Calculated properties

NaLiNb₂O₆ (#146), biaxially strained by +0.8% in the (0001) plane by DFT-PBE => relative change in the (0001) interplanar spacing -0.384 %
Bi₅SbSe₂Te₇ (#156), biaxially strained by +1% in the (0001) plane by r2SCAN+D3(BJ) => relative change in the (0001) interplanar spacing -1.139 %
Sc₂Ta₂Al₃ (#191), biaxially strained by +1% in the (0001) plane by DFT-PBEsol => relative change in the (0001) interplanar spacing -0.408 %
ordered In₀.₂₅Ga₀.₇₅Te (#156), biaxially strained by +1% in the (0001) plane by PBE+D3(BJ) => relative change in the (0001) interplanar spacing -0.732 %
TaTiN2 (P-6), +1.5% biaxial strain in the (0001) plane by DFT-PBEsol => relative change in the (0001) interplanar spacing -0.650 %
Ge₂Bi₂Te₅ (#160), biaxially strained by +2.25% in the (0001) plane by rev-vdW-DF2 => relative change in the (0001) interplanar spacing -1.875 %
AuCuSn₂ (#164), biaxially strained by -1.5% in the (0001) plane by DFT-PBEsol => relative change in the (0001) interplanar spacing 1.153 %
ordered Cd₀.₅Zn₀.₅Se (#160), biaxially strained by +4.5% in the (0001) plane by DFT-PBEsol => relative change in the (0001) interplanar spacing -3.312 %
ordered WS₀.₇₅Se₁.₂₅ (#156), biaxially strained by +3% in the (0001) plane by PBE+D3(BJ) => relative change in the (0001) interplanar spacing -1.042 %
CrNi3 (R-3m), -3.6% biaxial strain in the (0001) plane by DFT-PBE => relative change in the (0001) interplanar spacing 2.221 %
trigonal GeSb₄Te₇, biaxially strained by -2.4% in the (0001) plane by rVV10 => relative change in the (0001) interplanar spacing 2.588 %
θ-TaN (#187), biaxially strained by -1.2% in the (0001) plane by DFT-PBEsol => relative change in the (0001) interplanar spacing 0.461 %
hexagonal Pd₂Ge, biaxially strained by -1.5% in the (0001) plane by DFT-PBEsol => relative change in the (0001) interplanar spacing 2.799 %
TaWS₂Se₂ (#156), biaxially strained by -1.5% in the (0001) plane by PBE+D3(BJ) => relative change in the (0001) interplanar spacing 0.380 %
MgCdZn₂S₄ (#156), biaxially strained by +1% in the (0001) plane by DFT (r2SCAN) => relative change in the (0001) interplanar spacing -0.725 %
Ru₂Cu₅Al₅ (#146), biaxially strained by -1% in the (0001) plane by DFT-PBE => relative change in the (0001) interplanar spacing 0.745 %
ordered Cd₀.₅Zn₀.₅S (#156), biaxially strained by +2% in the (0001) plane by DFT-PBEsol => relative change in the (0001) interplanar spacing -1.461 %
NbWMo2S8 (P3m1), +0.75% biaxial strain in the (0001) plane by PBE+D3(BJ) => relative change in the (0001) interplanar spacing -0.212 %
Ge2C3 (R3m), -0.75% biaxial strain in the (0001) plane by r2SCAN+rVV10 => relative change in the (0001) interplanar spacing -0.031 %
Ti₄MoN₅ (#166), biaxially strained by -2% in the (0001) plane by DFT-PBE => relative change in the (0001) interplanar spacing 1.667 %
Pb₂Cd₂SnTe₅ (#160), biaxially strained by +1.5% in the (0001) plane by DFT (r2SCAN) => relative change in the (0001) interplanar spacing -1.465 %
ordered Si₀.₅Ge₀.₂₅Sn₀.₂₅ (#156), biaxially strained by -1.5% in the (0001) plane by DFT-PBE => relative change in the (0001) interplanar spacing 0.521 %
Mo₂SSe₂Te (#156), biaxially strained by +0.8% in the (0001) plane by PBE+D3(BJ) => relative change in the (0001) interplanar spacing -0.316 %
Hf₃Ti₂Ga₃ (#193), biaxially strained by +1.6% in the (0001) plane by DFT-PBEsol => relative change in the (0001) interplanar spacing -1.224 %
ordered SnS₁.₅Se₀.₅ (#156), biaxially strained by -1% in the (0001) plane by PBE+D3(BJ) => relative change in the (0001) interplanar spacing 0.775 %
ordered Mg₀.₅Cd₀.₅Te (#156), biaxially strained by +0.75% in the (0001) plane by DFT-PBEsol => relative change in the (0001) interplanar spacing -0.629 %
ordered Sn₀.₅Ge₀.₅Te (#160), biaxially strained by +2% in the (0001) plane by DFT-PBEsol => relative change in the (0001) interplanar spacing -2.047 %
NaMoO2 (R-3m), +2.4% biaxial strain in the (0001) plane by DFT-PBEsol => relative change in the (0001) interplanar spacing -1.476 %
ZrMoN₂ (#187), biaxially strained by -1.5% in the (0001) plane by DFT-PBEsol => relative change in the (0001) interplanar spacing 0.873 %
W4Se7Te (P3m1), +3% biaxial strain in the (0001) plane by PBE+D3(BJ) => relative change in the (0001) interplanar spacing -1.128 %
GaAl₆N₇ (#160), biaxially strained by +1% in the (0001) plane by DFT-PBEsol => relative change in the (0001) interplanar spacing -0.378 %
NbTiSe₃Te (#156), biaxially strained by -0.75% in the (0001) plane by r2SCAN+rVV10 => relative change in the (0001) interplanar spacing 0.364 %